Relaxed structures from a DFT study of the reaction O-Ti(OiPr)3* + H2O → O-Ti(OH)(OiPr)2* + iPrOH (co-reactant's ligand exchange; following O-H* + Ti(OiPr)4 → O-Ti(OiPr)3* + iPrOH; the grafted Ti is bonded to one O and two OH of the surface) on hydroxylated α-Al2O3(0001), with 15.3 bridging OH per nm²

They can include metastable forms, forms that only their symmetry keeps from distorting, and reference structures, such as a clean host or a free molecule. Many lattices were held, and may come from another functional. Learned potentials proposed many of the starting structures, and made any amorphous part.

A slab (49 Al, 9 C, 43 H, 88 O and 1 Ti atoms), relaxed in r2SCAN+rVV10 with the first 35 atoms held:
190
Lattice="12.5758 0 0 -6.2879 10.891 0 0 0 25" pbc="T T F"
Al 0.001 0 6
Al 8.085 1.556 6
Al 3.594 3.112 6
Al -0.897 4.668 6
Al 7.187 6.224 6
Al 2.696 7.78 6
Al -1.796 9.335 6
O 11.002 0.59 6.137
O 1.299 1.069 6.137
O 3.871 1.453 6.137
O 6.511 2.146 6.137
O 9.383 2.625 6.137
O -0.621 3.009 6.137
O 2.019 3.702 6.137
O 4.892 4.181 6.137
O 7.464 4.565 6.137
O -2.472 5.258 6.137
O 0.401 5.737 6.137
O 2.972 6.121 6.137
O 5.612 6.814 6.137
O -4.091 7.293 6.137
O -1.519 7.677 6.137
O 1.121 8.369 6.137
O 3.994 8.848 6.137
O 6.565 9.233 6.137
O -3.37 9.925 6.137
O -0.498 10.404 6.137
O 2.074 10.788 6.137
Al 5.39 1.038 7.002
Al 0.899 2.594 7.002
Al 8.984 4.149 7.002
Al 4.492 5.705 7.002
Al 0.001 7.261 7.002
Al -4.49 8.817 7.002
Al 3.594 10.373 7.002
Al 2.695 0.516 7.28
Al 10.778 2.073 7.281
Al 6.291 3.63 7.278
Al 1.796 5.19 7.275
Al -2.694 6.744 7.279
Al 5.392 8.299 7.278
Al 0.898 9.855 7.279
O 4.272 0.072 8.284
O 6.785 0.56 8.279
O 9.598 0.931 8.28
O -0.215 1.623 8.284
O 2.294 2.115 8.28
O 5.106 2.488 8.281
O 7.872 3.175 8.282
O 10.385 3.666 8.282
O 0.614 4.042 8.279
O 3.38 4.731 8.271
O 5.894 5.223 8.275
O 8.705 5.595 8.278
O -1.116 6.291 8.276
O 1.396 6.785 8.271
O 4.214 7.155 8.267
O 6.975 7.844 8.278
O -3.094 8.341 8.275
O -0.286 8.715 8.276
O 2.478 9.405 8.275
O 4.991 9.894 8.274
O -4.776 10.268 8.28
Al 3.595 3.114 9.137
Al -0.9 4.67 9.149
Al 7.197 6.221 9.15
Al 2.701 7.785 9.144
Al 8.085 1.551 9.158
Al -1.8 9.337 9.158
Al 6.285 10.885 9.152
Al 5.385 1.038 9.614
Al 0.895 2.586 9.602
Al 8.986 4.142 9.614
Al 4.508 5.71 9.59
Al -0.008 7.279 9.602
Al -4.492 8.813 9.611
Al 3.585 10.367 9.612
O 0.207 5.632 10.442
O 2.975 6.343 10.405
O 8.353 0.119 10.465
O 11.184 0.47 10.466
O 1.104 0.962 10.474
O 3.851 1.687 10.471
O 6.691 2.036 10.47
O 9.202 2.515 10.475
O -0.598 3.226 10.49
O 2.198 3.612 10.458
O 4.705 4.08 10.463
O 7.468 4.782 10.464
O -2.276 5.131 10.47
O 5.813 6.692 10.451
O 8.311 7.18 10.46
O -1.525 7.905 10.453
O 1.307 8.257 10.459
O 3.804 8.734 10.45
O 6.559 9.446 10.461
O -3.191 9.813 10.469
O -0.693 10.3 10.464
Al 1.802 5.25 11.287
Al 2.682 0.514 11.392
Al 10.786 2.064 11.398
Al 6.296 3.626 11.396
Al -2.677 6.739 11.383
Al 5.383 8.27 11.396
Al 0.889 9.848 11.396
Al 8.063 1.567 11.734
Al 3.582 3.14 11.69
Al -0.888 4.681 11.725
Al 7.181 6.237 11.714
Al 2.667 7.765 11.722
Al -1.814 9.367 11.737
Al 6.244 10.857 11.72
O 4.228 7.301 12.493
O 4.034 0.014 12.617
O 6.923 0.444 12.588
O 9.609 1.101 12.565
O 2.351 2.098 12.585
O 5.087 2.668 12.576
O 7.657 3.093 12.631
O -1.985 3.544 12.625
O 3.205 4.693 12.597
O 6.042 5.112 12.602
H 3.969 5.308 12.575
O 8.722 5.759 12.568
O -1.291 6.213 12.591
O 1.61 6.607 12.608
H -0.547 6.843 12.626
O 6.781 7.756 12.612
O -2.935 8.22 12.611
H 7.537 8.367 12.634
O -0.275 8.89 12.562
O 2.301 9.315 12.605
O 5.115 9.744 12.596
H 3.073 9.912 12.61
O -4.771 10.451 12.562
H 4.785 0.632 12.663
O -0.448 1.469 12.654
H 0.408 1.912 12.716
H 1.085 3.438 12.723
H 8.404 3.717 12.662
O 0.703 4.332 12.656
H 6.409 4.833 13.446
H -2.541 7.948 13.446
H 7.124 0.207 13.497
H 9.768 1.286 13.491
H 2.605 2.021 13.515
H 5.205 2.934 13.49
H -1.608 3.25 13.459
H 8.868 6.039 13.473
H 4.218 7.246 13.46
H -0.049 9 13.503
H 5.419 9.432 13.453
H -4.561 10.608 13.483
Ti 1.858 5.523 14.165
H 1.735 9.116 14.197
H -1.911 5.035 14.719
O 3.276 6.5 14.878
H 5.876 7.007 14.883
O 2.228 3.841 14.958
O 1.118 9.093 14.968
H 1.097 1.404 15.219
H -0.133 2.671 15.18
O 0.493 6.038 15.227
H -1.091 7.307 15.194
H 1.2 8.182 15.283
C 0.655 2.227 15.793
C -1.745 5.341 15.753
C -0.72 6.462 15.799
C 5.362 7.164 15.836
H 4.47 5.205 15.92
H 5.045 8.212 15.888
C 4.146 6.258 15.97
C 1.711 3.266 16.139
H -2.696 5.677 16.182
H 3.35 1.878 16.335
H -1.394 4.484 16.337
H 6.071 6.983 16.649
H 0.2 1.805 16.694
H 1.232 4.049 16.752
C 2.854 2.65 16.933
H 3.594 3.41 17.194
C -0.472 6.948 17.22
H 0.261 7.758 17.241
C 3.411 6.491 17.279
H 3.072 7.531 17.332
H 2.535 5.843 17.351
H -1.401 7.318 17.662
H -0.099 6.125 17.836
H 2.489 2.19 17.857
H 4.064 6.293 18.135

A slab (49 Al, 6 C, 35 H, 87 O and 1 Ti atoms), relaxed in r2SCAN+rVV10 with the first 35 atoms held:
178
Lattice="12.5758 0 0 -6.2879 10.891 0 0 0 25" pbc="T T F"
Al 0.001 0 6
Al 8.085 1.556 6
Al 3.594 3.112 6
Al -0.897 4.668 6
Al 7.187 6.224 6
Al 2.696 7.78 6
Al -1.796 9.335 6
O 11.002 0.59 6.137
O 1.299 1.069 6.137
O 3.871 1.453 6.137
O 6.511 2.146 6.137
O 9.383 2.625 6.137
O -0.621 3.009 6.137
O 2.019 3.702 6.137
O 4.892 4.181 6.137
O 7.464 4.565 6.137
O -2.472 5.258 6.137
O 0.401 5.737 6.137
O 2.972 6.121 6.137
O 5.612 6.814 6.137
O -4.091 7.293 6.137
O -1.519 7.677 6.137
O 1.121 8.369 6.137
O 3.994 8.848 6.137
O 6.565 9.233 6.137
O -3.37 9.925 6.137
O -0.498 10.404 6.137
O 2.074 10.789 6.137
Al 5.391 1.038 7.002
Al 0.899 2.594 7.002
Al 8.984 4.149 7.002
Al 4.492 5.705 7.002
Al 0.001 7.261 7.002
Al -4.491 8.817 7.002
Al 3.594 10.373 7.002
Al 2.695 0.517 7.28
Al 10.778 2.073 7.28
Al 6.291 3.63 7.279
Al 1.797 5.19 7.274
Al -2.695 6.744 7.278
Al 5.391 8.298 7.279
Al 0.899 9.855 7.28
O 4.272 0.071 8.285
O 6.785 0.559 8.279
O 9.599 0.932 8.278
O -0.215 1.622 8.282
O 2.295 2.114 8.278
O 5.106 2.486 8.281
O 7.871 3.176 8.282
O 10.384 3.667 8.281
O 0.614 4.042 8.276
O 3.381 4.731 8.269
O 5.894 5.224 8.275
O 8.704 5.596 8.278
O -1.118 6.292 8.274
O 1.396 6.785 8.271
O 4.214 7.156 8.268
O 6.974 7.844 8.279
O -3.094 8.34 8.276
O -0.288 8.715 8.276
O 2.479 9.403 8.276
O 4.991 9.893 8.274
O -4.776 10.267 8.28
Al 3.594 3.114 9.137
Al -0.9 4.67 9.143
Al 8.087 1.55 9.155
Al 7.195 6.221 9.15
Al 2.701 7.784 9.153
Al -1.802 9.336 9.157
Al 6.285 10.885 9.152
Al 5.384 1.038 9.615
Al 0.896 2.585 9.6
Al 8.984 4.144 9.613
Al 4.506 5.709 9.591
Al -0.008 7.278 9.597
Al -4.495 8.814 9.611
Al 3.588 10.364 9.613
O 2.201 3.612 10.448
O 0.201 5.632 10.435
O 2.98 6.345 10.41
O 8.358 0.123 10.46
O 11.184 0.47 10.464
O 1.105 0.96 10.472
O 3.85 1.685 10.473
O 6.692 2.034 10.47
O 9.203 2.518 10.472
O -0.604 3.224 10.481
O 4.706 4.077 10.461
O 7.467 4.783 10.463
O -2.278 5.135 10.472
O 5.808 6.692 10.457
O 8.308 7.18 10.461
O -1.525 7.902 10.459
O 1.304 8.257 10.454
O 3.801 8.734 10.459
O 6.557 9.444 10.463
O -3.191 9.814 10.47
O -0.691 10.299 10.469
Al 1.802 5.248 11.28
Al 2.681 0.516 11.4
Al 10.786 2.063 11.397
Al 6.294 3.625 11.394
Al -2.685 6.738 11.385
Al 5.374 8.269 11.401
Al 0.903 9.849 11.39
Al 8.065 1.57 11.728
Al 3.581 3.14 11.69
Al -0.89 4.675 11.713
Al 7.177 6.236 11.715
Al 2.651 7.774 11.745
Al -1.818 9.37 11.731
Al 6.242 10.853 11.717
O 4.216 7.299 12.519
O 4.037 0.008 12.621
O 6.931 0.442 12.598
O 9.609 1.108 12.569
O -0.444 1.47 12.643
O 2.349 2.096 12.581
O 5.09 2.661 12.57
O 7.659 3.094 12.628
O -1.98 3.549 12.63
O 0.697 4.326 12.621
O 3.202 4.687 12.596
O 6.044 5.108 12.601
H 3.956 5.313 12.583
O 8.723 5.762 12.567
O -1.276 6.214 12.609
O 1.596 6.593 12.589
H -0.536 6.851 12.563
O 6.775 7.753 12.615
O -2.935 8.219 12.607
H 7.525 8.371 12.638
O -0.275 8.871 12.553
O 2.257 9.309 12.619
O 5.116 9.743 12.6
O -4.774 10.45 12.567
H 4.783 0.632 12.674
H 0.412 1.916 12.686
H 1.077 3.435 12.716
H 8.406 3.717 12.659
H 3.029 9.9 12.659
H 7.282 0.156 13.446
H 6.409 4.823 13.444
H 9.774 1.338 13.484
H 2.559 2.077 13.526
H 5.214 2.912 13.487
H -1.591 3.274 13.466
H 8.86 6.035 13.476
H 4.228 7.331 13.483
H -2.561 7.962 13.455
H -0.04 8.984 13.475
H 5.433 9.443 13.456
H -4.575 10.637 13.485
Ti 1.816 5.519 14.155
H -0.5 6.002 14.461
H 5.8 6.708 14.775
O 2.124 3.791 14.905
O 0.278 5.969 15.043
O 3.162 6.431 15.012
H 0.198 1.915 15.068
H -0.492 3.52 15.428
C 0.151 2.721 15.809
C 5.39 6.876 15.774
H 4.326 5.005 15.904
H 5.186 7.947 15.884
H 2.588 1.4 15.952
C 4.111 6.083 16.003
C 1.538 3.283 16.089
H 6.152 6.603 16.512
C 2.466 2.225 16.666
H -0.301 2.325 16.724
H 1.427 4.094 16.827
H 3.454 2.649 16.864
C 3.527 6.351 17.38
H 2.593 5.802 17.515
H 3.313 7.418 17.492
H 2.07 1.812 17.598
H 4.227 6.051 18.164

A slab (49 Al, 6 C, 35 H, 87 O and 1 Ti atoms), relaxed in r2SCAN+rVV10 with the first 35 atoms held:
178
Lattice="12.5758 0 0 -6.2879 10.891 0 0 0 25" pbc="T T F"
Al 0.001 0 6
Al 8.085 1.556 6
Al 3.594 3.112 6
Al -0.897 4.668 6
Al 7.187 6.224 6
Al 2.696 7.78 6
Al -1.796 9.335 6
O 11.002 0.59 6.137
O 1.299 1.069 6.137
O 3.871 1.453 6.137
O 6.511 2.146 6.137
O 9.383 2.625 6.137
O -0.621 3.009 6.137
O 2.019 3.702 6.137
O 4.892 4.181 6.137
O 7.464 4.565 6.137
O -2.472 5.258 6.137
O 0.401 5.737 6.137
O 2.972 6.121 6.137
O 5.612 6.814 6.137
O -4.091 7.293 6.137
O -1.519 7.677 6.137
O 1.121 8.369 6.137
O 3.994 8.848 6.137
O 6.565 9.233 6.137
O -3.37 9.925 6.137
O -0.498 10.404 6.137
O 2.074 10.789 6.137
Al 5.391 1.038 7.002
Al 0.899 2.594 7.002
Al 8.984 4.149 7.002
Al 4.492 5.705 7.002
Al 0.001 7.261 7.002
Al -4.491 8.817 7.002
Al 3.594 10.373 7.002
Al 2.695 0.517 7.28
Al 10.779 2.073 7.28
Al 6.291 3.63 7.278
Al 1.797 5.19 7.274
Al -2.694 6.744 7.278
Al 5.391 8.298 7.278
Al 0.899 9.855 7.279
O 4.273 0.071 8.284
O 6.785 0.559 8.279
O 9.599 0.932 8.278
O -0.215 1.622 8.282
O 2.294 2.115 8.279
O 5.106 2.487 8.281
O 7.871 3.175 8.281
O 10.384 3.668 8.28
O 0.614 4.042 8.277
O 3.381 4.731 8.269
O 5.894 5.224 8.275
O 8.704 5.596 8.278
O -1.118 6.292 8.274
O 1.397 6.785 8.27
O 4.214 7.156 8.269
O 6.974 7.844 8.279
O -3.094 8.341 8.276
O -0.288 8.715 8.276
O 2.479 9.404 8.276
O 4.991 9.893 8.275
O -4.776 10.268 8.28
Al 3.595 3.114 9.137
Al -0.9 4.671 9.143
Al 8.087 1.551 9.154
Al 7.195 6.221 9.151
Al 2.701 7.784 9.154
Al -1.801 9.336 9.156
Al 6.285 10.885 9.153
Al 5.385 1.037 9.614
Al 0.896 2.586 9.6
Al 8.985 4.144 9.612
Al 4.506 5.711 9.591
Al -0.007 7.278 9.597
Al -4.495 8.814 9.611
Al 3.588 10.364 9.614
O 0.2 5.63 10.434
O 2.98 6.344 10.41
O 8.358 0.124 10.46
O 11.184 0.47 10.466
O 1.104 0.962 10.472
O 3.853 1.686 10.47
O 6.692 2.035 10.469
O 9.203 2.518 10.472
O -0.605 3.223 10.481
O 2.201 3.611 10.454
O 4.705 4.079 10.462
O 7.468 4.784 10.462
O -2.279 5.135 10.471
O 5.809 6.692 10.457
O 8.307 7.182 10.461
O -1.525 7.902 10.458
O 1.305 8.257 10.452
O 3.801 8.734 10.46
O 6.557 9.445 10.464
O -3.191 9.814 10.468
O -0.69 10.299 10.468
Al 1.801 5.249 11.283
Al 2.682 0.516 11.392
Al 10.785 2.063 11.397
Al 6.295 3.626 11.392
Al -2.685 6.739 11.383
Al 5.375 8.269 11.404
Al 0.904 9.848 11.389
Al 8.064 1.57 11.727
Al 3.583 3.143 11.692
Al -0.89 4.674 11.712
Al 7.176 6.238 11.716
Al 2.652 7.773 11.748
Al -1.819 9.371 11.731
Al 6.243 10.855 11.719
O 4.218 7.297 12.519
O 4.038 0.011 12.619
O 6.93 0.442 12.597
O 9.608 1.108 12.569
O -0.442 1.476 12.649
O 2.356 2.092 12.579
O 5.092 2.662 12.571
O 7.661 3.094 12.627
O -1.985 3.551 12.627
O 0.694 4.323 12.626
O 3.2 4.684 12.61
O 6.047 5.106 12.602
H 3.955 5.311 12.595
O 8.723 5.764 12.568
O -1.276 6.215 12.605
O 1.591 6.594 12.58
H -0.533 6.85 12.556
O 6.774 7.754 12.618
O -2.933 8.219 12.608
H 7.525 8.372 12.639
O -0.275 8.872 12.551
O 2.257 9.309 12.62
O 5.117 9.745 12.602
O -4.771 10.451 12.564
H 4.788 0.63 12.67
H 0.414 1.923 12.669
H 1.084 3.437 12.726
H 8.409 3.716 12.656
H 3.028 9.901 12.661
H 7.279 0.155 13.445
H 6.429 4.812 13.434
H 9.768 1.34 13.484
H 2.598 1.993 13.509
H 5.216 2.926 13.485
H -1.597 3.28 13.465
H 8.854 6.049 13.474
H 4.236 7.316 13.484
H -2.554 7.961 13.453
H -0.036 8.972 13.473
H 5.437 9.441 13.456
H -4.569 10.624 13.484
Ti 1.811 5.53 14.161
H -0.515 6.004 14.432
H 0.935 1.358 14.816
O 2.065 3.835 14.978
O 0.256 5.973 15.023
H 5.741 6.318 15.045
O 3.126 6.503 14.992
H 5.317 7.926 15.645
H 0.18 3.498 15.724
C 1.335 1.686 15.78
H 2.383 1.375 15.872
C 1.225 3.2 15.922
C 5.313 6.858 15.893
C 3.893 6.393 16.176
H 3.91 5.333 16.476
H 0.761 1.178 16.561
H 5.956 6.712 16.766
H 3.245 8.277 16.989
C 1.578 3.652 17.331
C 3.239 7.22 17.27
H 1.475 4.736 17.411
H 2.201 6.913 17.415
H 2.611 3.377 17.567
H 0.918 3.188 18.07
H 3.776 7.106 18.217

A slab (49 Al, 6 C, 35 H, 87 O and 1 Ti atoms), relaxed in r2SCAN+rVV10 with the first 35 atoms held:
178
Lattice="12.5758 0 0 -6.2879 10.891 0 0 0 25" pbc="T T F"
Al 0.001 0 6
Al 8.085 1.556 6
Al 3.594 3.112 6
Al -0.897 4.668 6
Al 7.187 6.224 6
Al 2.696 7.78 6
Al -1.796 9.335 6
O 11.002 0.59 6.137
O 1.299 1.069 6.137
O 3.871 1.453 6.137
O 6.511 2.146 6.137
O 9.383 2.625 6.137
O -0.621 3.009 6.137
O 2.019 3.702 6.137
O 4.892 4.181 6.137
O 7.464 4.565 6.137
O -2.472 5.258 6.137
O 0.401 5.737 6.137
O 2.972 6.121 6.137
O 5.612 6.814 6.137
O -4.091 7.293 6.137
O -1.519 7.677 6.137
O 1.121 8.369 6.137
O 3.994 8.848 6.137
O 6.565 9.233 6.137
O -3.37 9.925 6.137
O -0.498 10.404 6.137
O 2.074 10.789 6.137
Al 5.391 1.038 7.002
Al 0.899 2.594 7.002
Al 8.984 4.149 7.002
Al 4.492 5.705 7.002
Al 0.001 7.261 7.002
Al -4.491 8.817 7.002
Al 3.594 10.373 7.002
Al 2.695 0.516 7.279
Al 10.779 2.073 7.28
Al 6.291 3.63 7.278
Al 1.797 5.19 7.275
Al -2.695 6.744 7.278
Al 5.39 8.298 7.279
Al 0.9 9.855 7.279
O 4.273 0.071 8.282
O 6.786 0.56 8.278
O 9.599 0.931 8.278
O -0.215 1.622 8.283
O 2.294 2.114 8.278
O 5.106 2.486 8.28
O 7.871 3.175 8.282
O 10.385 3.666 8.28
O 0.614 4.042 8.277
O 3.38 4.731 8.27
O 5.893 5.223 8.274
O 8.704 5.596 8.277
O -1.117 6.292 8.274
O 1.397 6.786 8.273
O 4.213 7.155 8.27
O 6.975 7.844 8.277
O -3.094 8.34 8.275
O -0.286 8.715 8.277
O 2.478 9.403 8.279
O 4.991 9.893 8.276
O -4.776 10.268 8.279
Al 3.595 3.115 9.134
Al -0.901 4.67 9.145
Al 7.194 6.221 9.15
Al 8.088 1.55 9.155
Al 2.701 7.784 9.159
Al -1.8 9.337 9.152
Al 6.285 10.885 9.152
Al 5.386 1.039 9.612
Al 0.895 2.585 9.6
Al 8.984 4.144 9.613
Al 4.506 5.71 9.593
Al -0.007 7.278 9.599
Al -4.496 8.812 9.61
Al 3.589 10.363 9.615
O 0.203 5.633 10.437
O 2.976 6.342 10.415
O 5.811 6.695 10.448
O 8.359 0.123 10.463
O 11.184 0.471 10.466
O 1.104 0.959 10.47
O 3.85 1.68 10.469
O 6.693 2.034 10.47
O 9.205 2.518 10.472
O -0.6 3.226 10.486
O 2.201 3.611 10.45
O 4.704 4.073 10.459
O 7.465 4.783 10.463
O -2.278 5.133 10.466
O 8.309 7.18 10.459
O -1.523 7.907 10.456
O 1.301 8.252 10.468
O 3.798 8.733 10.463
O 6.557 9.443 10.462
O -3.191 9.814 10.465
O -0.689 10.303 10.465
Al 1.8 5.245 11.277
Al 2.679 0.512 11.396
Al 10.79 2.065 11.4
Al 6.295 3.625 11.396
Al -2.682 6.737 11.382
Al 5.375 8.267 11.404
Al 0.903 9.85 11.388
Al 8.068 1.575 11.726
Al 3.583 3.126 11.684
Al -0.894 4.682 11.719
Al 7.176 6.238 11.714
Al -1.822 9.367 11.72
Al 6.243 10.851 11.717
Al 2.654 7.769 11.762
O 4.223 7.312 12.512
O 4.04 0.004 12.62
O 6.94 0.443 12.608
O 9.61 1.111 12.574
O -0.434 1.47 12.648
O 2.35 2.085 12.571
O 5.093 2.654 12.566
O 7.656 3.096 12.628
O -1.979 3.546 12.628
O 0.702 4.337 12.628
O 3.22 4.67 12.602
O 6.021 5.116 12.579
H 4 5.266 12.578
O 8.72 5.756 12.561
O -1.294 6.211 12.595
O 1.607 6.58 12.62
H -0.54 6.83 12.613
O 6.775 7.752 12.619
O -2.94 8.221 12.602
H 7.529 8.366 12.639
O -0.282 8.886 12.564
O 2.258 9.311 12.628
O 5.114 9.748 12.598
O -4.772 10.445 12.564
H 4.783 0.631 12.668
H 0.428 1.907 12.678
H 1.052 3.436 12.732
H 8.393 3.731 12.659
H 3.039 9.893 12.658
H 7.331 0.156 13.439
H -2.559 7.949 13.442
H 9.769 1.365 13.484
H 2.541 2.06 13.52
H 5.225 2.9 13.483
H -1.598 3.294 13.475
H 6.304 4.892 13.469
H 8.877 6.012 13.471
H 4.276 7.178 13.47
H -0.116 9.152 13.469
H 5.424 9.432 13.451
H -4.571 10.63 13.482
Ti 1.887 5.46 14.15
H -0.834 7.387 14.718
O 1.966 3.701 14.877
O 3.439 6.267 14.867
H 1.331 8.653 14.921
H -0.266 2.201 15.058
O 0.665 6.148 15.28
H -0.62 3.899 15.488
C -0.17 7.24 15.583
H 1.948 1.183 15.739
H 3.323 6.671 15.731
C -0.136 2.976 15.822
C 0.675 8.49 15.784
H 0.036 9.368 15.928
C 1.349 3.232 16.056
C 2.066 1.964 16.5
H 3.133 2.155 16.634
H -1.609 6.004 16.615
H -0.627 2.643 16.743
H 1.302 8.384 16.676
C -1.018 6.905 16.799
H 1.448 3.991 16.852
H -1.7 7.728 17.031
H 1.656 1.583 17.44
H -0.379 6.726 17.668

A slab (49 Al, 6 C, 35 H, 87 O and 1 Ti atoms), relaxed in r2SCAN+rVV10 with the first 35 atoms held:
178
Lattice="12.5758 0 0 -6.2879 10.891 0 0 0 25" pbc="T T F"
Al 0.001 0 6
Al 8.085 1.556 6
Al 3.594 3.112 6
Al -0.897 4.668 6
Al 7.187 6.224 6
Al 2.696 7.78 6
Al -1.796 9.335 6
O 11.002 0.59 6.137
O 1.299 1.069 6.137
O 3.871 1.453 6.137
O 6.511 2.146 6.137
O 9.383 2.625 6.137
O -0.621 3.009 6.137
O 2.019 3.702 6.137
O 4.892 4.181 6.137
O 7.464 4.565 6.137
O -2.472 5.258 6.137
O 0.401 5.737 6.137
O 2.972 6.121 6.137
O 5.612 6.814 6.137
O -4.091 7.293 6.137
O -1.519 7.677 6.137
O 1.121 8.369 6.137
O 3.994 8.848 6.137
O 6.565 9.233 6.137
O -3.37 9.925 6.137
O -0.498 10.404 6.137
O 2.074 10.788 6.137
Al 5.39 1.038 7.002
Al 0.899 2.594 7.002
Al 8.984 4.149 7.002
Al 4.492 5.705 7.002
Al 0.001 7.261 7.002
Al -4.49 8.817 7.002
Al 3.594 10.373 7.002
Al 2.695 0.517 7.28
Al 10.779 2.073 7.28
Al 6.291 3.63 7.278
Al 1.797 5.19 7.274
Al -2.694 6.744 7.278
Al 5.391 8.298 7.279
Al 0.899 9.855 7.28
O 4.272 0.071 8.285
O 6.785 0.559 8.279
O 9.599 0.932 8.278
O -0.215 1.622 8.283
O 2.294 2.114 8.278
O 5.106 2.487 8.281
O 7.871 3.176 8.282
O 10.384 3.668 8.281
O 0.614 4.042 8.276
O 3.381 4.731 8.269
O 5.894 5.224 8.275
O 8.705 5.596 8.279
O -1.118 6.292 8.275
O 1.396 6.785 8.271
O 4.214 7.156 8.269
O 6.974 7.844 8.279
O -3.094 8.34 8.277
O -0.288 8.715 8.277
O 2.479 9.403 8.276
O 4.991 9.893 8.275
O -4.776 10.267 8.28
Al 3.594 3.114 9.137
Al -0.9 4.67 9.144
Al 8.087 1.551 9.155
Al 7.195 6.221 9.151
Al 2.701 7.784 9.153
Al -1.801 9.336 9.158
Al 6.285 10.885 9.153
Al 5.384 1.037 9.615
Al 0.896 2.585 9.6
Al 8.985 4.144 9.613
Al 4.506 5.71 9.591
Al -0.008 7.278 9.598
Al -4.495 8.814 9.612
Al 3.588 10.364 9.614
O 2.201 3.611 10.448
O 0.201 5.632 10.436
O 2.98 6.346 10.41
O 8.358 0.123 10.46
O 11.184 0.47 10.465
O 1.105 0.961 10.473
O 3.85 1.684 10.473
O 6.692 2.034 10.47
O 9.203 2.518 10.473
O -0.604 3.224 10.482
O 4.706 4.077 10.46
O 7.468 4.784 10.464
O -2.279 5.135 10.474
O 5.808 6.692 10.457
O 8.308 7.181 10.462
O -1.525 7.902 10.46
O 1.304 8.256 10.455
O 3.801 8.734 10.46
O 6.557 9.444 10.464
O -3.191 9.814 10.471
O -0.691 10.299 10.47
Al 1.803 5.247 11.28
Al 2.681 0.516 11.4
Al 10.786 2.063 11.398
Al 6.294 3.625 11.394
Al -2.685 6.738 11.387
Al 5.375 8.269 11.403
Al 0.903 9.849 11.39
Al 8.064 1.57 11.728
Al 3.582 3.14 11.69
Al -0.889 4.674 11.714
Al 7.176 6.236 11.715
Al 2.651 7.774 11.747
Al -1.818 9.37 11.732
Al 6.242 10.854 11.718
O 4.217 7.298 12.52
O 4.038 0.009 12.622
O 6.931 0.442 12.598
O 9.608 1.107 12.569
O -0.446 1.469 12.648
O 2.35 2.097 12.582
O 5.091 2.661 12.569
O 7.659 3.094 12.628
O -1.98 3.549 12.63
O 0.699 4.324 12.621
O 3.203 4.688 12.594
O 6.044 5.107 12.602
H 3.959 5.313 12.58
O 8.721 5.764 12.571
O -1.276 6.214 12.611
O 1.598 6.592 12.59
H -0.536 6.852 12.564
O 6.774 7.752 12.618
O -2.934 8.219 12.609
H 7.524 8.371 12.64
O -0.275 8.871 12.553
O 2.257 9.309 12.62
O 5.115 9.742 12.6
O -4.773 10.45 12.567
H 4.784 0.632 12.674
H 0.409 1.916 12.697
H 1.08 3.433 12.712
H 8.406 3.717 12.66
H 3.028 9.902 12.659
H 7.282 0.157 13.446
H 6.412 4.819 13.442
H 9.774 1.337 13.484
H 2.563 2.074 13.527
H 5.213 2.916 13.486
H -1.592 3.273 13.467
H 8.845 6.048 13.478
H 4.234 7.326 13.484
H -2.557 7.961 13.455
H -0.039 8.987 13.475
H 5.431 9.441 13.456
H -4.574 10.635 13.486
Ti 1.822 5.52 14.156
H -0.497 5.995 14.462
O 2.145 3.796 14.908
H 5.787 6.623 14.854
O 0.28 5.953 15.044
O 3.155 6.45 15.015
H 0.246 1.911 15.132
H -0.459 3.518 15.445
C 5.365 6.875 15.831
C 0.189 2.736 15.85
H 5.205 7.959 15.861
H 2.626 1.431 16.015
C 1.574 3.315 16.111
H 4.223 5.064 16.074
C 4.048 6.153 16.073
H 6.097 6.622 16.604
C 2.511 2.275 16.707
H -0.261 2.363 16.775
H 1.464 4.143 16.83
H 3.5 2.705 16.884
C 3.417 6.56 17.394
H 3.241 7.64 17.403
H 2.456 6.06 17.534
H 2.124 1.888 17.654
H 4.072 6.306 18.233
